{"formula": "initially bare Ge(100), with buckled dimers (p(2×2)), after adsorbing 12.5 S per nm²", "case": "reaction 1/2 S2(g) → S(surface), 1.28 nm² cell", "xc": "r²SCAN+rVV10", "remark": "this method missed its lab check on metals; a rebuilt layer, which a real surface needn't reach", "ΔEr averaged over coverage from 0 to this value [eV]": -1.55, "average reaction energy from 9.4 per nm² to this coverage [eV]": -1.11}
{"formula": "Rh(111) + 5.4 Br/nm² (adsorbed on the bare surface)", "case": "reaction 1/2 Br2(g) → Br(surface), 0.75 nm^2 surface supercell", "xc": "RPBE//r²SCAN+rVV10", "remark": "r2SCAN+rVV10 missed its lab check; r2SCAN+rVV10's magnetism here may be an artefact", "ΔEr averaged over coverage from 0 to this value [eV]": -1.49, "average reaction energy from 4.0 per nm² to this coverage [eV]": -1.31}
{"formula": "diamond(111), with one H on each top C atom, after adsorbing 2.3 O per nm²", "case": "reaction H2O(g) → O(surface) + H2(g), 0.88 nm^2 surface supercell", "xc": "HSE06//r²SCAN+rVV10", "remark": "r2SCAN+rVV10 missed its lab check on metals", "ΔEr averaged over coverage from 0 to this value [eV]": 1.01}